Relaxed structures from a DFT study of Sb substituting for Si at the coincidence interface of Si-terminated CoSi2(111) with Si-terminated 3C-SiC(111)

They can include metastable forms and reference structures, such as a clean host or a free molecule. Learned potentials proposed many of the starting structures, and made any amorphous part.

A slab (C52Co36SbSi123), relaxed in r2SCAN with the first 53 atoms held:
212
Lattice="11.2757 0 0 -5.6379 9.765 0 0 0 33.52" pbc="T T F"
Si 0.004 0 13.895
Si 6.061 1.487 14.012
Si 0.769 2.977 14.017
Si 3.901 3.776 14.012
Si 6.963 4.503 14.012
Si -1.332 5.278 14.03
Si 1.738 5.97 14.03
Si -3.438 7.615 14.017
Si -0.395 8.283 14.03
Si 2.681 8.939 14.017
Si 2.999 0.852 14.07
Si 9.044 2.168 14.07
Si 4.882 6.745 14.07
C 9.593 0.386 14.632
C 1.181 1.268 14.632
C -0.994 3.494 14.591
C 2.13 4.197 14.561
C -3.062 5.826 14.561
C 3.115 7.154 14.591
C 6.151 8.112 14.632
C -2.11 8.883 14.591
C 0.944 9.508 14.561
C 4.352 2.074 14.696
C 7.309 2.729 14.696
C 5.264 4.963 14.696
C 0.004 6.51 14.671
Si 5.642 3.255 16.244
Si 0.004 0 16.348
Si -1.45 3.329 16.417
Si 2.08 3.745 16.365
Si -3.429 6.095 16.365
Si 3.485 6.842 16.417
Si -2.024 9.36 16.417
Si 1.361 9.69 16.365
Si 0.004 6.51 16.596
Co 0.56 2.131 16.913
Co 3.724 2.077 16.869
Co 7.621 2.183 16.869
Co 5.58 5.505 16.869
Co -4.067 8.218 16.913
Co 3.518 9.182 16.913
Co -1.726 5.23 17.536
Co 1.977 5.653 17.536
Co -0.24 8.648 17.536
Si 2.005 0.775 17.835
Si 9.608 1.346 17.835
Si 5.312 7.645 17.835
Si 5.624 1.184 17.851
Si 0.259 4.25 17.872
Si 3.857 4.306 17.851
Si 7.444 4.276 17.851
Si -2.081 7.419 17.872
Si 1.834 7.861 17.872
Sb 0.869 9.52 4.389
Si 3.037 0.748 6.486
Si 6.101 1.38 6.517
Si 9.106 2.255 6.489
Si 0.877 3.01 6.489
Si 3.923 3.747 6.498
Si 6.937 4.495 6.501
Si -1.295 5.275 6.486
Si 1.74 6.008 6.483
Si 4.766 6.771 6.492
Si -3.448 7.508 6.492
Si -0.34 8.348 6.507
Si 2.479 9.048 6.511
Si 5.618 9.759 6.491
C 9.508 0.49 7.063
C 1.292 1.249 7.072
C 4.358 1.982 7.07
C 7.363 2.726 7.072
C -0.861 3.514 7.072
C 2.183 4.256 7.085
C 5.207 5.015 7.093
C -3.03 5.75 7.091
C 0.011 6.538 7.058
C 3.02 7.284 7.06
C 6.085 8.012 7.078
C -2.133 8.765 7.06
C 0.864 9.513 7.365
Si 9.527 0.493 8.985
Si 1.298 1.257 8.978
Si 4.34 1.996 8.995
Si 7.373 2.738 8.996
Si -0.866 3.508 8.978
Si 2.174 4.264 8.991
Si 5.212 5.012 8.998
Si -3.025 5.754 8.996
Si 0.007 6.52 8.982
Si 3.03 7.266 8.983
Si 6.083 8.012 8.984
Si -2.153 8.767 8.983
Si 0.863 9.509 9.153
C -0.446 1.753 9.58
C 2.601 2.512 9.599
C 5.64 3.253 9.605
C 8.679 3.995 9.608
C 0.433 4.764 9.592
C 3.476 5.519 9.609
C 6.521 6.26 9.609
C -1.725 7.014 9.6
C 4.342 8.502 9.587
C -3.888 9.273 9.582
C 4.745 0.256 9.668
C 7.816 1.004 9.663
C 1.308 7.737 9.655
Si 4.74 0.259 11.548
Si 7.812 0.982 11.538
Si -0.454 1.753 11.479
Si 2.584 2.526 11.506
Si 5.641 3.254 11.502
Si 8.682 3.987 11.518
Si 0.425 4.761 11.499
Si 3.486 5.522 11.518
Si 6.539 6.268 11.509
Si -1.722 7.021 11.503
Si 1.311 7.735 11.53
Si 4.35 8.492 11.482
Si -3.888 9.284 11.48
C 0.003 0 12.035
C 6.058 1.501 12.13
C 0.829 3.007 12.104
C 3.913 3.771 12.117
C 6.954 4.494 12.119
C -1.303 5.266 12.125
C 1.736 5.991 12.139
C 4.821 6.757 12.142
C -3.443 7.547 12.109
C -0.422 8.262 12.137
C 2.626 8.976 12.12
C 3.008 0.797 12.154
C 9.092 2.22 12.155
Si 0.162 2.139 19.317
Si 3.756 2.133 19.3
Si 7.553 2.176 19.301
Si 5.618 5.44 19.302
Si -3.854 8.552 19.318
Si 3.709 8.826 19.314
Si -1.921 5.449 19.685
Si 1.875 5.353 19.683
Si 0.063 8.684 19.683
Co 1.942 0.958 20.087
Co 5.682 1.12 20.115
Co 9.479 1.193 20.086
Co 3.789 4.273 20.129
Co 7.456 4.343 20.13
Co 5.506 7.599 20.086
Co -0.033 4.288 20.164
Co -1.89 7.639 20.155
Co 1.946 7.569 20.15
Si 7.596 0.054 20.928
Si 1.903 3.152 20.941
Si 7.429 6.534 20.94
Si -5.633 9.756 20.919
Si 3.81 0.03 20.984
Si 5.643 3.241 20.964
Si 9.341 3.27 20.999
Si 3.779 6.438 20.999
Si 0.007 6.498 21.008
Si 1.89 1.044 22.445
Si 9.428 1.092 22.442
Si 5.617 7.591 22.439
Si 5.657 1.084 22.454
Si 0.001 4.317 22.5
Si 3.77 4.317 22.475
Si 7.508 4.336 22.477
Si -1.881 7.591 22.486
Si 1.903 7.58 22.483
Co 1.892 3.218 23.223
Co 5.645 3.243 23.246
Co 7.507 6.514 23.223
Co 5.645 9.749 23.227
Co -1.856 9.757 23.246
Co 1.91 9.757 23.199
Co 9.38 3.248 23.266
Co 0.008 6.511 23.261
Co 3.765 6.482 23.265
Si 3.772 2.15 24.027
Si 7.518 2.147 24.029
Si -0.001 2.159 24.022
Si -1.877 5.425 24.045
Si 1.876 5.398 24.045
Si 5.646 5.41 24.041
Si -3.742 8.678 24.032
Si 0.025 8.681 24.033
Si 3.765 8.663 24.033
Si 1.924 3.216 25.541
Si 5.644 3.25 25.539
Si -3.753 6.5 25.541
Si -1.87 9.744 25.532
Si 1.898 9.748 25.498
Si 5.642 9.752 25.543
Si 9.361 3.223 25.563
Si 0.007 6.54 25.558
Si 3.758 6.496 25.562
Co 3.815 2.127 26.302
Co 7.468 2.118 26.306
Co 0.008 2.172 26.299
Co -1.866 5.408 26.325
Co 1.868 5.39 26.326
Co 5.647 5.413 26.33
Co -3.755 8.668 26.323
Co 0.021 8.73 26.311
Co 3.76 8.672 26.329
Si 1.859 1.086 26.933
Si 9.432 1.09 26.938
Si 3.738 4.339 26.944
Si 7.549 4.34 26.947
Si -0.002 4.324 26.969
Si 1.889 7.539 26.955
Si -1.871 7.557 26.952
Si 5.642 7.585 26.985

A slab (C52Co36SbSi123, net moment 9.7 μB), relaxed in r2SCAN with the first 53 atoms held:
212
Lattice="11.2757 0 0 -5.6379 9.765 0 0 0 33.52" pbc="T T F"
Si 0.004 0 13.895
Si 6.061 1.487 14.012
Si 0.769 2.977 14.017
Si 3.901 3.776 14.012
Si 6.963 4.503 14.012
Si -1.332 5.278 14.03
Si 1.738 5.97 14.03
Si -3.438 7.615 14.017
Si -0.395 8.283 14.03
Si 2.681 8.939 14.017
Si 2.999 0.852 14.07
Si 9.044 2.168 14.07
Si 4.882 6.745 14.07
C 9.593 0.386 14.632
C 1.181 1.268 14.632
C -0.994 3.494 14.591
C 2.13 4.197 14.561
C -3.062 5.826 14.561
C 3.115 7.154 14.591
C 6.151 8.112 14.632
C -2.11 8.883 14.591
C 0.944 9.508 14.561
C 4.352 2.074 14.696
C 7.309 2.729 14.696
C 5.264 4.963 14.696
C 0.004 6.51 14.671
Si 5.642 3.255 16.244
Si 0.004 0 16.348
Si -1.45 3.329 16.417
Si 2.08 3.745 16.365
Si -3.429 6.095 16.365
Si 3.485 6.842 16.417
Si -2.024 9.36 16.417
Si 1.361 9.69 16.365
Si 0.004 6.51 16.596
Co 0.56 2.131 16.913
Co 3.724 2.077 16.869
Co 7.621 2.183 16.869
Co 5.58 5.505 16.869
Co -4.067 8.218 16.913
Co 3.518 9.182 16.913
Co -1.726 5.23 17.536
Co 1.977 5.653 17.536
Co -0.24 8.648 17.536
Si 2.005 0.775 17.835
Si 9.608 1.346 17.835
Si 5.312 7.645 17.835
Si 5.624 1.184 17.851
Si 0.259 4.25 17.872
Si 3.857 4.306 17.851
Si 7.444 4.276 17.851
Si -2.081 7.419 17.872
Si 1.834 7.861 17.872
Sb 0.868 9.522 4.387
Si 3.034 0.75 6.484
Si 6.101 1.38 6.516
Si 9.107 2.258 6.485
Si 0.871 3.009 6.489
Si 3.918 3.745 6.495
Si 6.936 4.494 6.497
Si -1.295 5.275 6.483
Si 1.742 6.006 6.479
Si 4.768 6.769 6.489
Si -3.452 7.509 6.488
Si -0.34 8.349 6.505
Si 2.479 9.049 6.509
Si 5.623 9.761 6.488
C 9.51 0.491 7.059
C 1.294 1.252 7.077
C 4.359 1.981 7.07
C 7.362 2.725 7.07
C -0.865 3.517 7.075
C 2.179 4.254 7.086
C 5.204 5.012 7.092
C -3.032 5.751 7.089
C 0.011 6.54 7.055
C 3.021 7.285 7.056
C 6.083 8.013 7.08
C -2.135 8.765 7.057
C 0.865 9.513 7.364
Si 9.527 0.493 8.982
Si 1.299 1.258 8.982
Si 4.341 1.996 8.995
Si 7.373 2.738 8.995
Si -0.867 3.509 8.98
Si 2.172 4.264 8.992
Si 5.211 5.011 8.998
Si -3.025 5.755 8.995
Si 0.008 6.52 8.981
Si 3.031 7.266 8.98
Si 6.082 8.012 8.985
Si -2.153 8.766 8.981
Si 0.863 9.509 9.151
C -0.446 1.753 9.58
C 2.602 2.512 9.6
C 5.64 3.253 9.604
C 8.677 3.995 9.607
C 0.432 4.764 9.593
C 3.476 5.519 9.607
C 6.521 6.26 9.608
C -1.725 7.013 9.598
C 4.342 8.503 9.585
C -3.889 9.272 9.581
C 4.745 0.255 9.667
C 7.817 1.004 9.661
C 1.308 7.737 9.653
Si 4.74 0.259 11.547
Si 7.812 0.982 11.537
Si -0.454 1.753 11.479
Si 2.584 2.526 11.507
Si 5.642 3.254 11.502
Si 8.682 3.988 11.518
Si 0.425 4.761 11.499
Si 3.486 5.522 11.518
Si 6.539 6.267 11.509
Si -1.721 7.021 11.502
Si 1.311 7.735 11.529
Si 4.35 8.493 11.482
Si -3.888 9.284 11.48
C 0.003 0 12.034
C 6.058 1.501 12.128
C 0.829 3.007 12.104
C 3.913 3.772 12.117
C 6.953 4.494 12.118
C -1.303 5.266 12.124
C 1.736 5.991 12.138
C 4.821 6.757 12.14
C -3.443 7.547 12.108
C -0.422 8.261 12.136
C 2.626 8.976 12.119
C 3.008 0.797 12.153
C 9.092 2.221 12.154
Si 0.161 2.142 19.317
Si 3.755 2.136 19.3
Si 7.551 2.179 19.301
Si 5.616 5.443 19.302
Si -3.856 8.555 19.318
Si 3.708 8.829 19.314
Si 1.871 5.358 19.683
Si -1.924 5.454 19.685
Si 0.061 8.689 19.683
Co 1.941 0.961 20.087
Co 5.68 1.125 20.115
Co 9.477 1.197 20.086
Co 3.786 4.277 20.128
Co 7.454 4.346 20.13
Co 5.504 7.602 20.086
Co -0.037 4.292 20.162
Co -1.892 7.643 20.155
Co 1.943 7.574 20.151
Si 7.595 0.059 20.927
Si 1.9 3.157 20.941
Si 7.427 6.538 20.94
Si -5.635 9.76 20.919
Si 3.808 0.035 20.985
Si 5.64 3.246 20.964
Si 9.339 3.274 20.999
Si 3.776 6.443 20.999
Si 0.004 6.502 21.008
Si 1.887 1.05 22.444
Si 9.425 1.098 22.442
Si 5.613 7.597 22.439
Si 5.654 1.09 22.454
Si -0.003 4.323 22.5
Si 3.766 4.324 22.475
Si 7.505 4.342 22.477
Si -1.885 7.597 22.486
Si 1.9 7.586 22.483
Co 1.888 3.224 23.222
Co 5.641 3.25 23.245
Co 7.504 6.52 23.223
Co -1.86 9.763 23.246
Co 1.907 9.764 23.199
Co 5.642 9.755 23.227
Co 9.377 3.254 23.265
Co 0.004 6.517 23.26
Co 3.762 6.489 23.265
Si -0.004 2.165 24.021
Si 3.768 2.156 24.027
Si 7.514 2.154 24.029
Si -1.88 5.432 24.044
Si 1.872 5.404 24.044
Si 5.642 5.416 24.04
Si -3.746 8.685 24.033
Si 0.022 8.687 24.033
Si 3.762 8.669 24.033
Si 1.92 3.223 25.541
Si 5.641 3.258 25.539
Si -3.757 6.508 25.541
Si -1.874 9.751 25.532
Si 1.893 9.756 25.497
Si 5.637 9.759 25.543
Si 9.358 3.23 25.562
Si 0.003 6.547 25.557
Si 3.754 6.504 25.561
Co 3.811 2.135 26.301
Co 7.464 2.126 26.305
Co 0.004 2.179 26.298
Co -1.87 5.416 26.324
Co 1.864 5.398 26.325
Co 5.643 5.421 26.329
Co -3.759 8.675 26.323
Co 0.018 8.737 26.31
Co 3.755 8.681 26.33
Si 1.855 1.093 26.933
Si 9.428 1.099 26.938
Si 3.734 4.346 26.943
Si 7.546 4.347 26.947
Si -0.006 4.332 26.967
Si 1.884 7.545 26.955
Si -1.875 7.565 26.951
Si 5.638 7.593 26.985
